Calculated properties

Q: What does HSE06 hybrid DFT give for an O vacancy defect near the interface of an amorphous Al2O3 film with a β-Ga2O3(-201) substrate (layer: amorphous Al2O3, distance from interface 1: 1.1 Å, bonded atoms: 3 Al) (remark: one site in one model; not converged with the cell's size; a lower structure may be missing; this method missed its lab check)?
A: The U_eff (q = +1) is -0.50 eV.

Task: estimate the HSE06-D3(BJ)//r2SCAN+rVV10 result for the etch step (*Ge)2(*GeF)GeF + F2(g) → (*Ge)(*GeF)GeF2 + *GeF (F2 breaking the Ge-Ge back bond) on dimerized Ge(100)-(2×1) with one terminal Ge-F bond per dimer atom (A_cell = 1.28 nm²) (remark: its k-points omit Γ, so the gap may be too wide).
Answer: calculated band gap of the thin slab before the reaction step, including surface states 1.75 eV, highest occupied level of the slab relative to the vacuum level before reaction -7.60 eV, LUMO level of the slab before the etch step (E_vac = 0) -5.85 eV, calculated electronic gap of the thin product slab (surface states included, no gas-phase products present) 1.79 eV, vacuum-referenced energy of the slab's highest occupied state after reaction and desorption of any volatile product -7.78 eV and lowest unoccupied orbital energy ε_LUMO of the slab relative to E_vac (post-step, any volatile product removed) -5.99 eV

Task: estimate the HSE06 on r2SCAN geometries result for an O atom (bonded to 1 In, 2 Ga and 1 Zn; 3.93 Å from the defect) at interstitial H (charge -1; as a hydroxyl; nearest metals Ga at 2.3 Å, Ga at 2.4 Å, In at 2.7 Å, In at 2.8 Å and In at 3.0 Å) in a-In–Ga–Zn–O with cation ratio In:Ga:Zn = 2:3:1 (remark: such values missed their lab check; a learned potential made the glass; metals trap two of the electrons, and in HSE06 such forms are almost never as stable as charge +1; includes a lasting rearrangement of the glass).
Answer: nuclear quadrupole coupling constant C_Q of ¹⁷O 2.15 MHz

Q: What does r2SCAN+rVV10 give for a C atom (in C5H2F5O2; bonded to H and 2 C, and to N of the surface) of reacted hexafluoroacetylacetone (enol) (split into C5H2F5O2 (on Al and N) and F (on Al)) on clean AlN(10-10) slab (adsorbed at an areal density of 1.08/nm²) (remark: other products may be lower)?
A: The length of the C–H bond is 1.10 Å, the smallest bond length d(C–C) is 1.49 Å, the maximum C–C bond length is 1.66 Å, the C–N(surf) bond length is 1.49 Å and the Δz above the uppermost heavy atom of the adsorbate-free surface is 1.4 Å.

Task: estimate the r2SCAN+rVV10//rev-vdW-DF2 result for solid Sr(C14H23)2(thf) (C14H23 has SMILES CC(C)c1cc(C(C)C)c(C(C)C)[cH-]1) (crystalline molecular solid, C2/c symmetry, primitive-cell Z = 2) (remark: the same calculation in rev-vdW-DF2 missed its lab check on differences between like compounds).
Answer: ΔH_subl at T = 298 K 182.4 kJ/mol

Q: What does HSE06-D3(BJ)//r2SCAN+rVV10 give for the etch reaction MnCl2(s) + 2 NMe3(g) → MnCl2(NMe3)2(g) of bulk MnCl2 crystal in R-3m (remark: only r2SCAN+rVV10 has a lab check's verdict)?
A: The overall reaction energy per removed atom is 0.16 eV.

Q: What does DFT (PBEsol) give for the band of the skeletal bend at CH bonded to two C (the 3rd highest in wavenumber of 3 such; one mode per cell) at the reacting site after the step N-H* + SiPh(OMe)3 → N-SiPh(OMe)2* + MeOH on β-Si3N4(0001) with 6.0 NH2 and 6.0 NH per nm² (1.5 nm² cell) (remark: not checked against measurements; the product may have lower forms; less sure, as it couples to atoms that were held; rough, from few k-points)?
A: The absolute IR intensity A per cell (E ∥ surface, both directions summed) is 0.1 km/mol.

Q: What does harmonic transition-state theory on RPBE//rev-vdW-DF2 give for Co(CH2CHCH2)(CO)3* → Co(CH2CHCH2)(CO)2* + CO* on CH3-precovered (5.1 nm⁻²) Co/Si-terminated CoSi(100) (slab cell with a surface area of 1.56 nm²) (remark: may be too fast, as any rise to the separated fragments isn't counted)?
A: The common logarithm of the reaction probability per surface collision from the gas phase at 300 °C, layer blocking not included is -18.4.

Task: estimate the B3LYP-D4/C-PCM result for the aqueous cleavage of the Ga-As bond of Ga(OH)2(H2O)-AsH2 (a cluster model of GaAs) by water (3 further explicit waters, in pure water, hydrolysis) (remark: this method missed its lab check; the metal has fewer neighbors than in many solids, so may react far more easily than its film; the metal may hold too few waters; ωB97M-V's barriers on metals are below measured ones).
Answer: free energy difference at 25 °C between the two points that fix the ωB97M-V barrier (upper minus lower) 68.6 kJ/mol

Q: What does G0W0@ωB97X-D3(BJ)//ωB97X-D3(BJ) give for gaseous HfHCl (name: chlorohydridohafnium) (remark: not checked against measurements; spin-contaminated)?
A: The binding energy of occupied level 1, counted from the highest, with levels of like energy grouped is 7.4 eV, the binding energy of occupied level 2, counted from the highest, with levels of like energy grouped is 10.9 eV, the binding energy of occupied level 3, counted from the highest, with levels of like energy grouped is 12.2 eV, the binding energy of occupied level 4, counted from the highest, with levels of like energy grouped is 13.3 eV and the binding energy of occupied level 5, counted from the highest, with levels of like energy grouped is 24.5 eV.

Task: estimate the B2GP-PLYP-D3(BJ)//ωB97X-D3(BJ) result for gaseous NiF(iPr-amd) (name: (N,N'-diisopropylacetamidinato)fluoronickel) (remark: the singlet is spin-contaminated, so the true gap may differ much).
Answer: singlet energy relative to the triplet (without ZPE) 0.53 eV

Q: What does a mean-field microkinetic model on rev-vdW-DF2 (worse than guessing on published processes) give for thermal ALD of MoSi2 on Mo/Si-terminated tetragonal MoSi2(110) from Mo(CO)6, then SiHCl3, then H2 (doses: 10 Pa for 2 s then 100 Pa for 10 s then 100 Pa for 10 s, with 5 s purges) (remark: this model missed its lab check; growth from the precursor alone may be false; the model has no sink for the precursor's carbon, so any that stays limits growth; some by-products' volatility is assumed; unlimited, CVD-like growth from an endless supply of gas, with solid C favoured; the amount may depend on the film's assumed reach; the precursor alone deposits more if its residues can form a compound)?
A: The net Mo deposition per ALD cycle at 400 °C is 71 atoms/nm² and the net Si deposition per ALD cycle at 400 °C is 140 atoms/nm².